Computed values

Crystal; Symmetry; Case; experimental value; Theory; Work function Φ [eV]
La2RuPd3Ge4(001); #115; La termination above Ge; -; r2SCAN; 2.12
Pr2Tl(001); #59; half a layer of Pr termination above PrTl; -; r2SCAN; 2.98
Ba12Ga3O4(211); #204; Ba termination above Ba and Ba; -; r2SCAN+rVV10; 2.43
MnCu3(100); #221; 2 Cu termination above MnCu; -; r2SCAN; 4.43
Sc7Pd2Se2(011); #44; Sc termination above Sc and Se; -; r2SCAN; 2.99
Ca2PtRhO6; C2/m; (101) surface, ending in 2 O over O; -; r2SCAN; 5.51
Ti5Te4(100); #87; Te termination above Ti; -; r2SCAN; 4.04
Ca4MgRh; C2/c; (001) surface, ending in Ca over MgRh; -; r2SCAN; 2.93
C15 YRh2(110); -; Rh termination above YRh; -; r2SCAN; 4.10
Sc5SeS4(011); #71; Se termination above Sc; -; r2SCAN; 3.75
Ni2CuZn3(001); #123; Cu termination above Zn; -; r2SCAN; 4.47
KCu4As2(10-11); #166; half a layer of K termination above Cu; -; r2SCAN; 3.42
Hf4CuSi4(001); #12; half a layer of Cu termination above HfSi; -; r2SCAN; 4.14
Ti6N5(131); #12; Ti6N5 termination above Ti6N5; -; r2SCAN; 2.88
La6SbO12; R-3; (21-34) surface, ending in 2 O over La6SbO8; -; r2SCAN; 4.88
V2Al5Ge5(021); #63; Ge termination above Al and Al; -; r2SCAN; 4.45
SrPtZn(100); #62; Sr termination above Zn; -; r2SCAN; 2.27
Y2Sc2O; P4/mmm; (001) surface, ending in Y2O over 2 Sc; -; r2SCAN; 2.48
Sc5SiS5(001); #12; ScS termination above Sc; -; r2SCAN; 2.67
CaVO3(10-11); #167; CaO termination above O; -; r2SCAN; 2.85
Mo3Ir(100); #223; half a layer of Mo termination above Mo2Ir; -; r2SCAN; 4.50
Ta4Nb3(10-17); #166; Ta4Nb3 termination above Ta4Nb3; -; r2SCAN; 4.73
Ni3Pt(010); #47; half a layer of Ni termination above NiPt; -; r2SCAN; 4.71
Sc2NiIrAl4(100); #38; Al termination above ScNi; -; r2SCAN; 4.18
Cu3SbS4(100); #31; Cu2S2 termination above CuSbS2; -; r2SCAN; 5.68
ErPtSn(10-10); #189; Er termination above Pt; -; r2SCAN; 3.45
ScFe4Al(100); #216; half a layer of Fe termination above Sc; -; r2SCAN; 3.67
Sc4In3Al(100); #123; In3Al termination above 4 Sc; -; r2SCAN; 4.20
CoP3 skutterudite(211); -; half a layer of Co termination above P; -; r2SCAN; 4.62
HoB12(110); #225; HoB2 termination above 5 B; HoB12 (phase not stated): work function = 4.43 eV (compact sample, effective value at 1900 K, thermionic emission); r2SCAN; 3.51
YNiB4(101); #139; half a layer of B termination above 4 B; -; r2SCAN; 5.40
Ta4MoC4(001); #87; Ta4MoC4 termination above Ta4MoC4; -; r2SCAN; 3.72